Within r2SCAN, a neutral Si vacancy (site 2 of 3) in Zr2CoPt3Si4 (P-4m2) (40-atom supercell) (remark: doubtful) is found to have a density of electronic states g(E) within roughly 0.4 eV on either side of the Fermi level of 0.357 states/eV per atom, a spin polarization near E_F of 8.01 %, a net spin magnetisation per cell of 1.418 μ_B and a maximum spin magnetic moment on a single atom of 0.824 μ_B.
A15 Nb3Ge (Pm-3n) was studied in WC (remark: doubtful: the average over energy may be far from the value at the Fermi level itself, and can even change the other way), where its density of electronic states g(E) within roughly 0.4 eV on either side of the Fermi level equals 1.138 states/eV per atom.
trichromium silicide (Pm-3n) was studied in vdW-DF-cx, where its density of electronic states g(E) within roughly 0.4 eV on either side of the Fermi level equals 0.697 states/eV per atom.
A Cd atom occupying an Al lattice site in Nb2Mo2AlC3 (P6_3/mmc) (dopant: Cd, 25%) was studied in v2-sregTM, where its density of electronic states g(E) within roughly 0.4 eV on either side of the Fermi level equals 0.434 states/eV per atom.
Within LDA, Fe3Ni5 (Cmmm) is found to have a density of electronic states g(E) within roughly 0.4 eV on either side of the Fermi level of 0.929 states/eV per atom, a spin polarization near E_F of -51.64 % and a maximum spin magnetic moment on a single atom of 2.732 μ_B.
An Al atom occupying a Zn lattice site in Cr4ZnC2P (P-6m2) (1 out of 4) was studied in PBEsol, where its density of electronic states g(E) within roughly 0.4 eV on either side of the Fermi level equals 0.897 states/eV per atom, its spin polarization near E_F equals 0.78 %, its net spin magnetisation per cell equals 0.233 μ_B and its maximum spin magnetic moment on a single atom equals 0.183 μ_B.
A Ni atom occupying a Zn lattice site in ordered Mg1.5Zn0.5ScAu (P-4m2) (1 out of 4) was studied in r2SCAN+rVV10, where its density of electronic states g(E) within roughly 0.4 eV on either side of the Fermi level equals 0.462 states/eV per atom.
WInO4 (P2_1/c) was studied in HSE06, where its density of electronic states g(E) within roughly 0.4 eV on either side of the Fermi level equals 0.317 states/eV per atom.
Within optB86b-vdW, ditantalum nitride (P-31m) is found to have a density of electronic states g(E) within roughly 0.4 eV on either side of the Fermi level of 0.376 states/eV per atom.
Within HSE06, a neutral Cr vacancy in WCr2BiO8 (Cmmm) (24-atom cell) is found to have a density of electronic states g(E) within roughly 0.4 eV on either side of the Fermi level of 0.114 states/eV per atom, a spin polarization near E_F of 53.38 %, a net spin magnetisation per cell of 4.151 μ_B and a maximum spin magnetic moment on a single atom of 2.409 μ_B.
Within PBEsol, Ga substituting for Al in FeAl (Pm-3m) (1 in 16) is found to have a density of electronic states g(E) within roughly 0.4 eV on either side of the Fermi level of 1.148 states/eV per atom, a spin polarization near E_F of -56.01 %, a net spin magnetisation per cell of 10.54 μ_B and a maximum spin magnetic moment on a single atom of 0.874 μ_B.
Ca3Pt7Cu2 (C2/m) was studied in r2SCAN, where its density of electronic states g(E) within roughly 0.4 eV on either side of the Fermi level equals 0.515 states/eV per atom.
Within r2SCAN, a Bi atom occupying a Sn lattice site in SrMg6Sn2 (P4/mmm) (1 out of 8) (remark: doubtful) is found to have a density of electronic states g(E) within roughly 0.4 eV on either side of the Fermi level of 0.336 states/eV per atom.
Within mBEEF, Y2GaSnGe (P2_1/m) is found to have a density of electronic states g(E) within roughly 0.4 eV on either side of the Fermi level of 0.491 states/eV per atom.
A Nb atom occupying an Au lattice site in fluorite-type purple plague (1 out of 8) was studied in HSE06, where its density of electronic states g(E) within roughly 0.4 eV on either side of the Fermi level equals 0.250 states/eV per atom.
A Sr atom occupying a Ca lattice site (next to 10 Ag and 8 Zn) in Ca2Ag5Zn5 (Pmmm) (1 out of 4) was studied in r2SCAN, where its density of electronic states g(E) within roughly 0.4 eV on either side of the Fermi level equals 0.410 states/eV per atom.
A neutral W-on-Nb antisite defect in NbWS4 (P1) (36-atom supercell) was studied in HSE06+D3(BJ), where its density of electronic states g(E) within roughly 0.4 eV on either side of the Fermi level equals 0.261 states/eV per atom.
Within HSE12s, a Fe atom occupying a Si lattice site (6-fold site) in Pt2Si3 (P6_3/mmc) (dopant: Fe, 16.7%) is found to have a density of electronic states g(E) within roughly 0.4 eV on either side of the Fermi level of 0.284 states/eV per atom, a spin polarization near E_F of 2.20 %, a net spin magnetisation per cell of 3.679 μ_B and a maximum spin magnetic moment on a single atom of 3.876 μ_B.
Within PBEsol, a Ga atom occupying an Au lattice site (8-fold site) in Y3MnAu5 (R-3) (1 out of 20) is found to have a density of electronic states g(E) within roughly 0.4 eV on either side of the Fermi level of 0.612 states/eV per atom, a spin polarization near E_F of -10.61 %, a net spin magnetisation per cell of 15.74 μ_B and a maximum spin magnetic moment on a single atom of 3.919 μ_B.
Within PBEsol, an O atom occupying a N lattice site (next to 6 Ta) in ordered Ta0.5Nb0.5N (P-3m1) (dopant: O, 4.17%) is found to have a density of electronic states g(E) within roughly 0.4 eV on either side of the Fermi level of 0.291 states/eV per atom.
RhSn2 (I4/mcm) was studied in LDA, where its density of electronic states g(E) within roughly 0.4 eV on either side of the Fermi level equals 0.414 states/eV per atom.
A neutral Mg vacancy (site 2 of 5) in Mg15Sb (P-6m2) (48-atom supercell) was studied in r2SCAN, where its density of electronic states g(E) within roughly 0.4 eV on either side of the Fermi level equals 0.376 states/eV per atom.
Within PBEsol, Sr3ScTi2O9 (P-3m1) is found to have a density of electronic states g(E) within roughly 0.4 eV on either side of the Fermi level of 0.424 states/eV per atom.
Np4S3O (Pm-3m) was studied in HSE06, where its density of electronic states g(E) within roughly 0.4 eV on either side of the Fermi level equals 0.557 states/eV per atom, its spin polarization near E_F equals 48.81 % and its maximum spin magnetic moment on a single atom equals 3.596 μ_B.
Within PBEsol, Y6NiGe2 (P-62m) is found to have a density of electronic states g(E) within roughly 0.4 eV on either side of the Fermi level of 1.258 states/eV per atom, a G_Hill of 27.78 GPa, a Young's modulus (Voigt–Reuss–Hill average) of 73.16 GPa, an elastic tensor component C11 of 97.14 GPa, an elastic tensor component C12 of 57.15 GPa and an elastic tensor component C13 of 50.20 GPa.
Within OFR2, a Cd atom occupying an Ag lattice site (next to 8 Ag, 2 Al and 2 In) in ordered Ag3In0.5Al0.5 (P4/mmm) (1 out of 24) is found to have a density of electronic states g(E) within roughly 0.4 eV on either side of the Fermi level of 0.293 states/eV per atom.
Fe4NiGa2 (R-3m) was studied in HSE06, where its density of electronic states g(E) within roughly 0.4 eV on either side of the Fermi level equals 0.430 states/eV per atom, its spin polarization near E_F equals -46.41 % and its maximum spin magnetic moment on a single atom equals 2.962 μ_B.
Within LDA, Pt2Pd8Bi (C2/m) is found to have a density of electronic states g(E) within roughly 0.4 eV on either side of the Fermi level of 1.254 states/eV per atom.
Within HSE06, La substituting for Ti (14-fold site) in Ti (P6/mmm) (2.78% La) is found to have a density of electronic states g(E) within roughly 0.4 eV on either side of the Fermi level of 0.691 states/eV per atom.
Within HSE06, a neutral Zn vacancy in V2ZnN (R-3m) (28-atom supercell) is found to have a density of electronic states g(E) within roughly 0.4 eV on either side of the Fermi level of 0.408 states/eV per atom.
Within HISS, ordered In0.75Al0.25As0.25Sb0.75 (P3m1) is found to have a density of electronic states g(E) within roughly 0.4 eV on either side of the Fermi level of 0.027 states/eV per atom.
Ta3Mo (I4/mmm) was studied in HSE06, where its density of electronic states g(E) within roughly 0.4 eV on either side of the Fermi level equals 0.874 states/eV per atom.